DFT results

the RPA on a reaction (on r2SCAN's orbitals, with some energies from r2SCAN) run on β-H3KSi, reaction: release_H2 (remark: from its rivals) finished: ΔE_RPA for H2 evolution = 0.47 eV per molecule